Calculated properties

DFT-r2SCAN gives the (11-20) facet of CaGa2 [P63/mmc] (slab thickness = 6.8 Å) (remark: doubtful: it includes the strain energy of another functional's geometry) a surface formation energy of 0.99 J m⁻².
DFT-PBE gives the (001) facet of FeB-type TiSi (slab thickness = 12.5 Å) a surface formation energy of 2.42 J m⁻².
PET-OMat-S (machine-learned potential) predicts that the (10-10) facet of wurtzite ZnTe [P63mc] (slab thickness = 7.4 Å) has a surface formation energy of 0.21 J m⁻². Experiment gives ZnTe (F-43m) a surface energy of 0.56 J/m² ((110) face, fracture energy, fracture experiments).
DFT-PBE gives the (001) facet of orthorhombic PtGe (slab thickness = 9.3 Å) a surface formation energy of 1.08 J m⁻².
MACE-MPA-0 (machine-learned potential) predicts that the (11-20) surface of In2GaAs3 [P3m1] (10.7 Å film) has a surface formation energy of 0.47 J m⁻².
DFT-PBE gives the (11-20) facet of Ga2AsSb [P3m1] (slab thickness = 4.2 Å) a surface formation energy of 0.33 J m⁻².
PET-OMAD-S+D3(BJ) (machine-learned potential) predicts that the (010) facet of AgCuS [Cmcm] (slab thickness = 6.8 Å) has a surface formation energy of 0.83 J m⁻².
LDA (VWN) predicts that the (110) facet of Ti2Ag [I4/mmm] (slab thickness = 16.1 Å) (remark: doubtful: it includes the strain energy of another functional's geometry) has a surface formation energy of 2.20 J m⁻².
DFT-PBEsol predicts that the (110) facet of NbFeSb [F-43m] (slab thickness = 10.4 Å) has a surface formation energy of 2.23 J m⁻².
DFT-r2SCAN gives the (110) facet of MoGeSi [I4mm] (slab thickness = 9.2 Å) a surface formation energy of 2.05 J m⁻².
PW91 predicts that the (100) facet of Ni3Fe [Pmmn] (slab thickness = 4.0 Å) (remark: doubtful: it includes the strain energy of another functional's geometry) has a surface formation energy of 2.22 J m⁻².
PBE+D4 predicts that the (100) facet of AgCuAl2 [Imm2] (slab thickness = 8.7 Å) (remark: doubtful: it includes the strain energy of another functional's geometry) has a surface formation energy of 1.40 J m⁻².
rev-vdW-DF2 gives the (100) facet of WMo [Cmmm] (slab thickness = 9.5 Å) (remark: doubtful: it includes the strain energy of another functional's geometry) a surface formation energy of 3.91 J m⁻².
PW91 gives the (11-20) surface of Li2HCl [R-3m] (8.3 Å film) (remark: doubtful: it includes the strain energy of another functional's geometry) a surface formation energy of 0.25 J m⁻².
DFT-PBEsol predicts that the (11-20) facet of SrLa [P-6m2] (slab thickness = 3.9 Å) has a surface formation energy of 0.67 J m⁻².
PBE+D3(BJ) gives the (010) facet of KSb2 [C2/m] (slab thickness = 8.4 Å) (remark: doubtful: it includes the strain energy of another functional's geometry) a surface formation energy of 0.45 J m⁻².
DFT (LDA) predicts that the (110) facet of Ti2AgIn [P4mm] (slab thickness = 7.0 Å) has a surface formation energy of 1.51 J m⁻².
DFT-PBEsol gives the (010) surface of LiLa2TaO6 [P21/c] (5.8 Å film) a surface formation energy of 1.08 J m⁻².
WC gives the (11-20) facet of wurtzite AlP (slab thickness = 9.7 Å) (remark: doubtful: it includes the strain energy of another functional's geometry) a surface formation energy of 0.92 J m⁻².
PET-OMat-S (machine-learned potential) predicts that the (11-20) facet of SrGe2 [P-3m1] (slab thickness = 6.3 Å) has a surface formation energy of 0.60 J m⁻².
DFT-PBE predicts that the (100) facet of tetragonal LaOCl (slab thickness = 6.1 Å) (remark: doubtful: it includes the strain energy of another functional's geometry) has a surface formation energy of 0.79 J m⁻².
PBE+D3(BJ) predicts that the (0001) facet of beta-Ge3N4 (slab thickness = 4.6 Å) (remark: doubtful: it includes the strain energy of another functional's geometry) has a surface formation energy of 2.25 J m⁻².
SevenNet-l3i5+D3(BJ) (machine-learned potential) gives the (11-20) facet of InGaPAs [R3m] (slab thickness = 8.3 Å) a surface formation energy of 0.80 J m⁻².
DFT-PBE predicts that the (0001) facet of Au2Cu [P-3m1] (slab thickness = 20.1 Å) has a surface formation energy of 0.55 J m⁻².
DFT-PBEsol predicts that the (11-20) facet of SrCu2Ga [R-3m] (slab thickness = 8.5 Å) has a surface formation energy of 1.07 J m⁻².
DFT-PBE gives the (110) facet of rock-salt SnTe (slab thickness = 6.8 Å) a surface formation energy of 0.40 J m⁻².
DFT-PBEsol gives the (110) facet of cubic GaN (slab thickness = 11.1 Å) a surface formation energy of 1.94 J m⁻².
PET-OMat-S (machine-learned potential) predicts that the (100) facet of ScIn2N3 [Cmc21] (slab thickness = 5.3 Å) has a surface formation energy of 1.36 J m⁻².
DFT-PBE gives the (100) surface of BAl2P2As [Imm2] (5.5 Å film) (remark: doubtful: it includes the strain energy of another functional's geometry) a surface formation energy of 0.94 J m⁻².
PET-OMat-S (machine-learned potential) predicts that the (0001) facet of C40 VSi2 [P6422] (slab thickness = 8.5 Å) has a surface formation energy of 1.98 J m⁻².
MACE-MPA-0 (machine-learned potential) predicts that the (100) surface of In5As4Sb [I-4m2] (8.8 Å film) has a surface formation energy of 0.43 J m⁻².
DFT-PBE gives the (010) facet of GaAl3N4 [Cm] (slab thickness = 7.9 Å) a surface formation energy of 2.07 J m⁻².